Simulation summary

P2O5/Al2O3-doped SiO2 glass (9 mol% P2O5 and 3.4 mol% Al2O3); r2SCAN with HSE06's shift (remark: a learned potential made the glass); calculated Tauc gap 7.87 eV; refractive index at 633 nm 1.450
amorphous Si84La16 oxide; HSE (remark: a learned potential made the glass); calculated gap with tail states 5.87 eV
amorphous Al47Hf35Si18 oxide; r²SCAN (remark: a learned potential made the glass); static dielectric constant 11.1
amorphous Al83La17 oxide; r2SCAN+rVV10 (remark: a learned potential made the glass); density 3.939 g/cm³; Young's modulus 128 GPa; mean coordination of the cations 5.01; mean bond length 1.987 Å; formation energy -3.33 eV/atom
Si74H17O9 glass (2.054 g/cm3); r2SCAN+rVV10 (remark: a learned potential made the glass); Young's modulus 84.6 GPa; mean bond length 2.284 Å; formation energy -0.149 eV/atom; pressure -1.1 GPa
amorphous Zn47In22Ga16Sn15 oxide; r2SCAN with HSE06's shift (remark: a learned potential made the glass); refractive index at 633 nm 2.065
glassy Ta79Cu15Ti6; r²SCAN (remark: a learned potential made the glass); density 14.76 g/cm³; mean coordination 12.6; mean bond length 2.935 Å; formation energy 0.164 eV/atom
S60Sb40 glass; r2SCAN with HSE06's shift (remark: a learned potential made the glass; this method failed a lab check: Tauc gap, between like materials); calculated Tauc gap 2.04 eV
Se63Ge28Ga9 glass; a learned potential; density 4.326 g/cm³; number density 34.12 atoms/nm³; mean coordination 2.811
Si0.7Al0.23Ba0.07O0.48N0.89 glass; r²SCAN (remark: a learned potential made the glass); static dielectric constant 8.86
TiO2-doped Al2O3 glass (23 mol% TiO2); r²SCAN (remark: a learned potential made the glass); static dielectric constant 9.86
Al2O3-BaO glass (molar ratio 60:40); r2SCAN+rVV10 (remark: a learned potential made the glass); density 3.798 g/cm³; Young's modulus 83.1 GPa; mean coordination of the cations 5.07; mean bond length 2.184 Å; formation energy -3.25 eV/atom
Nb2O5-ZrO2 glass (molar ratio 47.1:52.9); r2SCAN with HSE06's shift (remark: a learned potential made the glass); calculated Tauc gap 4.24 eV; refractive index at 633 nm 2.209
HfO2-Al2O3 glass (molar ratio 74.2:25.8); r2SCAN+rVV10 (remark: a learned potential made the glass); density 7.548 g/cm³; Young's modulus 153 GPa; mean coordination of the cations 5.80; mean bond length 2.014 Å; formation energy -3.53 eV/atom
Hf0.57La0.43O0.91N0.58 glass; r2SCAN with HSE06's shift (remark: a learned potential made the glass); calculated Tauc gap 3.23 eV; refractive index at 633 nm 2.347
Ta2O5-GeO2-TiO2 glass (molar ratio 49.3:25.4:25.4); r2SCAN+rVV10 (remark: a learned potential made the glass); density 6.461 g/cm³; Young's modulus 85.9 GPa; mean coordination of the cations 5.30; mean bond length 1.919 Å; formation energy -2.86 eV/atom
amorphous Al31P27B26Si16 oxide; r²SCAN (remark: a learned potential made the glass); static dielectric constant 4.28
Ge10Te90 glass; r2SCAN+rVV10 (remark: a learned potential made the glass); density 5.575 g/cm³; Young's modulus 18.3 GPa; formation energy 0.107 eV/atom
Si0.87Ba0.13O0.66N0.81 glass; r²SCAN (remark: a learned potential made the glass); static dielectric constant 8.40
In0.48Sn0.45Ga0.07O1.725 glass; r2SCAN+rVV10 (remark: a learned potential made the glass); density 6.657 g/cm³; Young's modulus 118 GPa; mean coordination of the cations 5.70; mean bond length 2.100 Å; formation energy -1.78 eV/atom
HfO2-BaO-ZrO2-SiO2 glass (molar ratio 62:15:15:8); r2SCAN+rVV10 (remark: a learned potential made the glass); density 7.426 g/cm³; Young's modulus 112 GPa; mean coordination of the cations 6.29; mean bond length 2.216 Å; formation energy -3.61 eV/atom
As39S26.6Sb20Se14.3 glass; r2SCAN+D3 (remark: a learned potential made the glass); formation energy -0.0434 eV/atom
SiO0.6N0.93 glass; r2SCAN+rVV10 (remark: a learned potential made the glass); density 2.824 g/cm³; Young's modulus 185 GPa; mean coordination of the cations 4.01; mean bond length 1.707 Å; formation energy -1.67 eV/atom
glassy Co61B30Si9; r²SCAN (remark: a learned potential made the glass); density 7.566 g/cm³; mean coordination 11.6; mean bond length 2.338 Å; formation energy -0.0785 eV/atom